DFT results

Within HSE06, Cu1 Ga2 Ni3 Zr2 (11-20) (space group P3m1) (4.1 Å film) (remark: doubtful: it includes the strain energy of another functional's geometry) is found to have a specific surface energy of 1.9 J/m^2.